DFT results

Crystal  Symmetry  Method  Result
orthorhombic PtAgSbS3  P212121, no. 19  r²SCAN shifted to the HSE06 gap  computed absorption onset relative to the band gap 0.15 eV; E_onset (direct absorption, α = 10/μm) 2.22 eV; direct absorption coefficient at 589 nm 5.9 per μm; ideal solar cell efficiency for a 0.5 μm thick absorber with direct absorption only 25.2 %
monoclinic CoSn3P4O16  Pm, no. 6  r²SCAN+U shifted to the HSE06 gap  computed absorption onset relative to the band gap 0.82 eV; E_onset (direct absorption, α = 10/μm) 3.14 eV; direct absorption coefficient at 589 nm 0.00 per μm; ideal solar cell efficiency for a 0.5 μm thick absorber with direct absorption only 3.9 %
rhombohedral Ra2PCl  R-3m, no. 166  r²SCAN+rVV10 shifted to the HSE06 gap  computed absorption onset relative to the band gap 0.01 eV; E_onset (direct absorption, α = 10/μm) 2.54 eV; direct absorption coefficient at 589 nm 4.9 per μm; ideal solar cell efficiency for a 0.5 μm thick absorber with direct absorption only 24.6 %
monoclinic Mn2O3 (manganese(III) oxide)  C2/c, no. 15  r²SCAN+U shifted to the HSE06 gap  computed absorption onset relative to the band gap 0.09 eV; E_onset (direct absorption, α = 10/μm) 2.87 eV; direct absorption coefficient at 589 nm 0.00 per μm; ideal solar cell efficiency for a 0.5 μm thick absorber with direct absorption only 10.5 %
monoclinic BiYO4  C2/c, no. 15  r²SCAN shifted to the HSE06 gap  computed absorption onset relative to the band gap 0.17 eV; E_onset (direct absorption, α = 10/μm) 3.14 eV; direct absorption coefficient at 589 nm 0.00 per μm; ideal solar cell efficiency for a 0.5 μm thick absorber with direct absorption only 13.0 %
monoclinic NbRbOI4  C2, no. 5  r²SCAN+rVV10 shifted to the HSE06 gap  computed absorption onset relative to the band gap 0.24 eV; E_onset (direct absorption, α = 10/μm) 1.99 eV; ideal solar cell efficiency for a 0.5 μm thick absorber with direct absorption only 23.7 %
tetragonal La2SrTe4  I-42d, no. 122  r²SCAN shifted to the HSE06 gap + spin-orbit coupling  computed absorption onset relative to the band gap 0.27 eV; E_onset (direct absorption, α = 10/μm) 2.37 eV; direct absorption coefficient at 589 nm 3.7 per μm; ideal solar cell efficiency for a 0.5 μm thick absorber with direct absorption only 21.9 %
C4H12Cu3N20  P-1  r²SCAN+rVV10 shifted to the HSE06 gap  computed absorption onset relative to the band gap 0.14 eV; E_onset (direct absorption, α = 10/μm) 2.85 eV; direct absorption coefficient at 589 nm 0.00 per μm; ideal solar cell efficiency for a 0.5 μm thick absorber with direct absorption only 10.6 %
triclinic CeAgK2Cl8  P-1, no. 2  r²SCAN+rVV10 shifted to the HSE06 gap  computed absorption onset relative to the band gap 0.02 eV; E_onset (direct absorption, α = 10/μm) 2.87 eV; direct absorption coefficient at 589 nm 1.4 per μm; ideal solar cell efficiency for a 0.5 μm thick absorber with direct absorption only 22.5 %
rhombohedral PuCaBr6  R-3, no. 148  r²SCAN+rVV10 shifted to the HSE06 gap  computed absorption onset relative to the band gap 0.05 eV; E_onset (direct absorption, α = 10/μm) 2.64 eV; direct absorption coefficient at 589 nm 2.1 per μm; ideal solar cell efficiency for a 0.5 μm thick absorber with direct absorption only 20.2 %
rhombohedral TiIn3Mg2S8  R-3m, no. 166  r²SCAN shifted to the HSE06 gap  computed absorption onset relative to the band gap 0.14 eV; E_onset (direct absorption, α = 10/μm) 2.06 eV; direct absorption coefficient at 589 nm 12 per μm; ideal solar cell efficiency for a 0.5 μm thick absorber with direct absorption only 12.7 %
hexagonal Mg2Ba2GeSi  P-6m2, no. 187  r²SCAN shifted to the HSE06 gap  computed absorption onset relative to the band gap 0.25 eV; E_onset (direct absorption, α = 10/μm) 0.99 eV; direct absorption coefficient at 589 nm 47 per μm; ideal solar cell efficiency for a 0.5 μm thick absorber with direct absorption only 3.4 %